* Sc2Se3 (R-3c): r2SCAN+rVV10 ρ 4.52 g cm⁻³, ΔE vs. competing phases 46 meV/atom, cohesive energy per atom 5.22 eV/atom [experiment: Sc2Se3 (Fddd): cohesive energy = 4.91 eV per atom (heats of formation); Sc2Se3 (Sc2S3 type, orthorhombic, Fddd): density = 4.55 g/cm³ (298 K)]
* Hg$_2$Cd$_2$Te$_3$Se (Pmm2): r2SCAN+rVV10 ρ 6.83 g cm⁻³, ΔE vs. competing phases 30 meV/atom, cohesive energy per atom 2.16 eV/atom
* BiSbO$_2$S (P2$_1$): r2SCAN ρ 5.94 g cm⁻³, ΔE vs. competing phases 21 meV/atom, cohesive energy per atom 3.75 eV/atom
* Cs$_2$NaAlAs$_2$ (cesium sodium aluminum arsenide) (Ibam): r2SCAN+rVV10 ρ 4.23 g cm⁻³, ΔE vs. competing phases -66 meV/atom, cohesive energy per atom 2.85 eV/atom
* 3R-CuInO$_2$: r2SCAN ρ 6.39 g cm⁻³, ΔE vs. competing phases 21 meV/atom, cohesive energy per atom 4.32 eV/atom
* Fe-Co compound Fe$_3$Co$_2$ (R$\bar{3}$m): r2SCAN ρ 8.29 g cm⁻³, ΔE vs. competing phases 34 meV/atom, cohesive energy per atom 4.84 eV/atom, N(E$_F$) 0.42 per eV per atom
* ordered K$_{0.25}$Na$_{0.75}$ (P6$_3$/mmc): r2SCAN ρ 0.96 g cm⁻³, ΔE vs. competing phases 24 meV/atom, cohesive energy per atom 1.00 eV/atom, N(E$_F$) 0.53 per eV per atom
* ThSnTe3 (Pnma): r2SCAN+rVV10 ρ 6.23 g cm⁻³, ΔE vs. competing phases 60 meV/atom, cohesive energy per atom 4.34 eV/atom
* RbBa$_2$AgHg$_2$Se$_2$S$_2$F$_2$ (Cm): r2SCAN+rVV10 ρ 6.25 g cm⁻³, cohesive energy per atom 3.70 eV/atom
* Ta$_4$C$_3$Sb$_2$ (P$\bar{3}$m1): r2SCAN+rVV10 ρ 11.83 g cm⁻³, ΔE vs. competing phases 71 meV/atom, cohesive energy per atom 7.40 eV/atom, N(E$_F$) 0.40 per eV per atom
* BaCN$_2$ (R$\bar{3}$m): r2SCAN ρ 3.60 g cm⁻³, ΔE vs. competing phases 10 meV/atom, cohesive energy per atom 5.74 eV/atom [experiment: BaCN2 (orthorhombic, Pn21a or Pnma): density = 3.11 g/cm³ (single crystal, X-ray density, X-ray diffraction)]
* Sr27OTe26 (Fm-3m), no spin: r2SCAN ρ 4.75 g cm⁻³, cohesive energy per atom 4.08 eV/atom
* NaSiAsTe (Pca2$_1$): r2SCAN ρ 3.82 g cm⁻³, ΔE vs. competing phases 41 meV/atom, cohesive energy per atom 3.21 eV/atom
* Cu$_2$SiTe$_3$ (Cc): r2SCAN ρ 5.73 g cm⁻³, ΔE vs. competing phases 23 meV/atom, cohesive energy per atom 3.32 eV/atom [experiment: Cu2SiTe3 (cubic or tetragonal): density = 5.47 g/cm³ (300 K)]
* GaP$_2$O$_2$N$_3$ (Pbam): r2SCAN ρ 4.23 g cm⁻³, ΔE vs. competing phases 75 meV/atom, cohesive energy per atom 4.82 eV/atom
* GaCr2O5 (Cmcm): r2SCAN+rVV10 ρ 4.94 g cm⁻³, ΔE vs. competing phases 83 meV/atom, cohesive energy per atom 5.30 eV/atom, N(E$_F$) 0.41 per eV per atom
* Be$_8$BCl$_3$F$_{16}$ (P2): r2SCAN ρ 1.63 g cm⁻³, ΔE vs. competing phases 20 meV/atom, cohesive energy per atom 5.09 eV/atom
* Sm-Hf-Rh compound SmHf$_2$Rh$_3$ (P4/mmm): r2SCAN ρ 12.16 g cm⁻³, ΔE vs. competing phases 4 meV/atom, N(E$_F$) 0.80 per eV per atom
* TbAlSi$_2$ (terbium aluminum silicide) (P$\bar{3}$m1): r2SCAN ρ 5.11 g cm⁻³, ΔE vs. competing phases 14 meV/atom, N(E$_F$) 0.25 per eV per atom
* Ba$_2$AlTaO$_6$ (barium aluminum tantalum oxide) (P6$_3$/mmc): r2SCAN ρ 7.35 g cm⁻³, ΔE vs. competing phases 11 meV/atom, cohesive energy per atom 6.54 eV/atom
* ZnSe (zinc selenide): r2SCAN+rVV10 ρ 5.33 g cm⁻³, ΔE vs. competing phases -494 meV/atom, cohesive energy per atom 3.01 eV/atom [experiment: density = 5.266 g/cm³, cohesive energy = 2.58 eV per atom (heats of formation)]
* K$_4$Sr$_4$BiV$_3$O$_{16}$ (P1): r2SCAN+U ρ 4.16 g cm⁻³, ΔE vs. competing phases 35 meV/atom
* ZnHf$_4$S$_8$ (zinc hafnium sulfide) (F$\bar{4}$3m): r2SCAN ρ 6.18 g cm⁻³, ΔE vs. competing phases 8 meV/atom, cohesive energy per atom 5.55 eV/atom, N(E$_F$) 0.39 per eV per atom
* Mn4VN5 (I-4): r2SCAN ρ 5.03 g cm⁻³, ΔE vs. competing phases 67 meV/atom, cohesive energy per atom 4.83 eV/atom